{"formula": "3R-CuLaO₂", "case": "Zr_La defect, Δμ at the growth limit of lowest defect ΔHf", "xc": "r2SCAN with HSE06 band edges", "formation energy (EF = Eg/2) [eV]": 1.79}
{"formula": "Bi₄Au₃La₃", "sg": "#220", "case": "Hᵢ defect, Δμ at the growth limit of lowest defect ΔHf", "xc": "r2SCAN+rVV10 with HSE06 band edges", "remark": "further charges may be stable", "formation energy (EF = Eg/2) [eV]": 1.39}